Calculated properties

- Rh_Ni defect 4.2 Å beneath the Al/Ni-terminated (110) surface of NiAl: rev-vdW-DF2 Rh height above the topmost atoms of the clean surface -4.14 Å, off-center displacement of Rh 0.01 Å, nearest Rh–Al separation 2.53 Å, nearest Rh–Ni separation 2.86 Å, partial charge on Rh from Bader analysis -2.50 e, greatest distance moved by a host atom 0.07 Å
- Rh in place of one Si atom 4.4 Å below the Si-terminated C54-TiSi2(111) surface, axes a < b < c: rev-vdW-DF2 (remark: the clean surface is partly reconstructed) Rh height above the topmost atoms of the clean surface -3.99 Å, off-center displacement of Rh 0.49 Å, nearest Rh–Si separation 2.40 Å, nearest Rh–Ti separation 2.58 Å, partial charge on Rh from Bader analysis -1.12 e, greatest distance moved by a host atom 0.29 Å